Calculated properties

We ran rev-vdW-DF2 on the AlH3Cl* + TiCl3* → TiHCl3* + AlH2Cl* step on the (110) surface of Al3Ti with Al termination (remark: this method puts whole depositions too far uphill) and found that its reaction energy at infinite separation of the adsorbed species is -0.49 eV. We ran ωB97X-D3(BJ) on the gas-phase reaction Mo(MeCp)(CO)2(NO) + Si(NH2)4 → Mo(NH2)(CO)2(NO) + Si(NH2)3(cyclo[C(CH3)CHCHCHCH]) (second reactant: a molecular model of an amino group; surface modeled: silicon nitride) and found that its Mo–C interatomic distance for the bond that reacts in the first reactant is 2.33 Å, its Mayer bond index for the Mo-C bond that reacts in the first reactant is 1.75, its Mo Hirshfeld charge (first reactant) is 0.35 e, its length of the silicon–nitrogen bond that reacts in the second reactant is 1.72 Å, its Mayer bond order (MBO) of the reactive Si–N bond in the second reactant is 1.18 and its Hirshfeld charge at the Si center of the second reactant is 0.46 e. When Mo-site vacancy in a freestanding trigonal-prismatic (2H) MoTe2 monolayer is calculated with r²SCAN+rVV10 + SOC (remark: such values missed their lab check), the trap level Et − Ev (+1/0) is 0.02 eV, the trap depth Ec − Et (+1/0) is 1.02 eV, the ε(+1/0) vs. vacuum is -4.93 eV, the trap level Et − Ev (0/-1) is 0.62 eV, the trap depth Ec − Et (0/-1) is 0.41 eV and the ε(0/-1) vs. vacuum is -4.32 eV. We ran ωB97M-V//ωB97X-D3(BJ) on loss of Cl⁻ from gaseous TaF3Cl2⁻ to give TaF3Cl (remark: not checked against measurements) and found that its dissociation energy at 0 K is 2.58 eV. When antipolar Pbca Hf0.5Zr0.5O2 co-doped with 12.5% Gd and 6.25% Ti on the cation sublattice and charge-compensated by 3.12% vacancies on the O sublattice (cell and ions relaxed to zero stress, single Hf13Zr13Gd4Ti2O62 SQS cell) is calculated with r²SCAN+rVV10, the effective coordination number of Ti is 5.2, the average bond length lav of Ti is 1.938 Å, the effective coordination number of O is 3.3 and the average bond length lav of O is 2.127 Å. We ran PBE0-D3(BJ)/SMD//B3LYP-D4 with 12 explicit outer waters on the aqueous equilibrium [Pd(NH3)(H2O)3]²⁺ + NH3 ⇌ [Pd(NH3)2(H2O)2]²⁺ + H2O (remark: the same calculation in ωB97M-V/SMD missed its lab check; the method's mean absolute error on like measurements is 2.2 log units) and found that its decadic logarithm of the complexation constant at 25 °C is 9.6. We ran r²SCAN + T-matrix and Boltzmann transport on substitutional cobalt in Si (defect charge -1, concentration 1e20 cm⁻³, carrier-phonon scattering not included) (remark: this method missed its lab check on dopants that give free carriers; rough, as its electronic state depends on the k-points; its structure depends on the supercell's size) and found that its average defect scattering rate of 1 THz phonons from mass contrast alone is 0.034 ns⁻¹, its average defect scattering rate of 1.5 THz phonons from mass contrast alone is 0.20 ns⁻¹, its average defect scattering rate of 2 THz phonons from mass contrast alone is 0.78 ns⁻¹, its average defect scattering rate of 3 THz phonons from mass contrast alone is 11 ns⁻¹, its average defect scattering rate of 4 THz phonons from mass contrast alone is 51 ns⁻¹ and its average defect scattering rate of 6 THz phonons from mass contrast alone is 27 ns⁻¹. We ran PBE0-D3(BJ)//ωB97X-D3(BJ) on the gas-phase abstraction Cu(acac)2 + H → Cu(CH3C(O)CHC(CH2)O)(acac) + H2 (acac: acetylacetonate) (remark: the same calculation in ωB97M-V missed its lab check on activation energies) and found that its enthalpy barrier at 298 K with respect to the free reactants on the triplet potential energy surface is 15.0 kJ/mol. When the reaction Ir(C2H4)2(acac)(g) + 1/2 chd(g) → Ir(s) + Hacac(g) + 1/2 C6H6(g) + 2 C2H4(g) (Hacac: acetylacetone (enol), acac: acetylacetonate, chd: 1,3-cyclohexadiene) is calculated with ωB97M-V with measured sublimation enthalpies (remark: this method missed its lab check), the change in enthalpy on reaction, ΔH, at 298 K is -0.65 eV. When the band of the umbrella of SiH3 bonded to O (one mode per cell) at the reacting site after the step O-H* + SiH3(NiPr2) → O-SiH3* + HNiPr2 on hydroxylated (101) face of α-cristobalite SiO2 with 4.9 OH nm⁻² present as single silanols (cell covering 1.6 square nanometres) is calculated with rev-vdW-DF2 (remark: such values missed their lab check in r2SCAN+rVV10; the product may have lower forms), the harmonic normal-mode frequency is 956 cm⁻¹. When Sn at the Cu(111)/β-Si3N4(0001) coincidence interface (area per solute 0.50 nm², supercell with 9:1 surface cells, rotation angle 0°, in-plane strains in Si3N4 of -0.3% and -0.3%) is calculated with RPBE (remark: not checked against measurements; an idealized interface, with no sites tried inside the Si3N4), the lowest segregation energy, referenced to a substitutional site in bulk Cu (negative values favour segregation) is -0.45 eV. When an O atom (bonded to 4 Zn; 3.25 Å from the defect) at an O vacancy (charge 0; the missing O was bonded to 4 Zn; nearest metals Zn at 1.6 Å, Zn at 1.7 Å, Zn at 1.7 Å, Zn at 1.9 Å and Zn at 3.7 Å) in amorphous GaZnO_x (Ga/Zn = 1/5) is calculated with r²SCAN (remark: such values missed their lab check; a learned potential made the glass), the ¹⁷O quadrupolar coupling constant C_Q is 4.62 MHz and the EFG asymmetry parameter η is 0.54. When the gallium vacancy in GaP (charge -1, spin 1, about C3v symmetry, nucleus: Ga with 4 P at 2.36 to 2.37 Å, 4.58 Å from the atom with the most spin, mean of 6 alike) is calculated with PBEsol on HSE06 geometries, the Voronoi atomic spin population ρ is 0.000 electrons. We ran HISS on Sb on N's site in beta-Si3N4 (P63/m) (on the N site with 3 Si neighbours at a mean 1.74 Å, net spin 1 μB at charge +1 and 0 μB at charge 0) (remark: it has rearranged away from the named sites; one charge is never the lowest (negative U); such values missed their lab check) and found that its Franck–Condon energy EFC in final charge state +1, from the ground-state geometry of initial charge state 0 is 1.24 eV, its Huang-Rhys parameter for charge state +1, from the relaxed geometry of charge state 0 is 24, its ħω_eff, charge state q = +1, along the +1/0 configuration coordinate is 46 meV, its Franck–Condon energy EFC in final charge state 0, from the ground-state geometry of initial charge state +1 is 1.39 eV, its Huang-Rhys parameter for charge state 0, from the relaxed geometry of charge state +1 is 27 and its ħω_eff, charge state q = 0, along the +1/0 configuration coordinate is 47 meV. When the band of the Ge-Si stretch of SiH3 bonded to Ge (one mode per cell) at the reacting site before the step SiH3* → SiH* + H2(g) (at two bonded surface atoms (Ge-SiH3 and Ge-H)) on Ge(110) covered with hydrogen except at the reacting site (cell covering 1.4 square nanometres) is calculated with GGA-PBEsol, the ⟨d⟩ of the stretching bonds is 2.394 Å. When the S_Si substitutional defect at the (131) twin boundary in C54-type TiSi2 (A = 0.73 nm² per solute, unit cell set with c > b > a) is calculated with RPBE (remark: not checked against measurements), the Rice-Wang strengthening energy per solute atom (positive = strengthening, negative = embrittling), solute in its most stable site on either fracture surface is -1.07 eV. We ran HSE on Cl_i in a-In-Ga-O (In:Ga = 3:1) (Fermi level at the conduction band edge, relative to ½Cl2) (remark: a learned potential made the glass; not checked against measurements) and found that its formation energy standard deviation among defect sites, charge -1 is 0.28 eV. We ran LAK on r²SCAN geometries on an O atom (bonded to 2 In and 1 Ga; 3.79 Å from the defect) at an O vacancy (charge +2; the missing O was bonded to 2 In and 1 Zn; nearest metals In at 1.9 Å, In at 2.3 Å, Zn at 2.4 Å, Ga at 3.4 Å and Ga at 3.5 Å) in InGaZnO4 (amorphous) (remark: such values missed their lab check; a learned potential made the glass; includes a lasting rearrangement of the glass) and found that its ¹⁷O quadrupolar coupling constant C_Q is 5.83 MHz. We ran ωB97M-V//ωB97X-D3(BJ) on the gas-phase dissociation CF2ClCF2Cl → CF2ClCFCl + F (parent molecule: 1,2-dichlorotetrafluoroethane) (remark: not checked against measurements) and found that its BDE(0 K) is 4.95 eV. When titanium incorporated on the hafnium sublattice in triclinic ordered Hf0.5Zr0.5O2 (P-1, triclinic) (alloy with an ordered atomic arrangement) is calculated with HSE (remark: this method missed its lab check on levels), the zero-phonon energy for hole capture at a centre of charge -1 is 3.74 eV, the Franck–Condon relaxation energy on hole trapping by the -1 charge state is 0.99 eV, the average phonon energy ⟨ħω⟩ for hole trapping at a defect of charge -1 is 74 meV, the lower limit on the Huang–Rhys factor for hole capture by a center of charge -1 is 13.5, the classical hole capture barrier (q = -1) is 1.89 eV and the emission peak energy for radiative hole capture in charge state -1 is 2.74 eV. We ran ωB97M-V//ωB97X-D3(BJ) on gaseous MnO⁺ (quintet, cation of: manganese monoxide) (remark: spin-contaminated) and found that its E_elec(S=3) − E_elec(S=2) is 0.46 eV. When the gas-phase reaction La(iPrCp)3 → La(iPrCp)2 + iPrCp is calculated with a collision-limit estimate on ωB97M(2)//PBE0-D3(BJ) (remark: not checked against measurements), the log10 of an upper bound on the high-pressure rate constant in s⁻¹ at 200 °C is -26.5, the log10 of an upper bound on the high-pressure rate constant in s⁻¹ at 300 °C is -18.1 and the log10 of an upper bound on the high-pressure rate constant in s⁻¹ at 400 °C is -12.2. When pyrite-type PtP2 (Pa-3) is calculated with optB88-vdW//rev-vdW-DF2 (remark: not checked against measurements), the ΔHf(298 K) from Pt(s) and P(s, black), harmonic approximation is -0.683 eV atom⁻¹. We ran r²SCAN on a freestanding 0.71-nm-thick (111)-oriented thin film of cubic Al3Sc (Pm-3m, cubic) (3 layers of atoms, upper face decorated with ordered nitrogen adatoms (3.5 nm⁻²), J ∥ [1-21], T = 300 K) (remark: not checked against measurements) and found that its width-normalized ballistic conductance is 4.43 G₀/nm, its Sharvin conductance per unit area is 0.485 ×10¹⁵ S/m², its area-normalized ballistic conductance relative to bulk is 0.862 and its conductivity ratio σ/σ_bulk assuming equal, constant relaxation times is 0.358.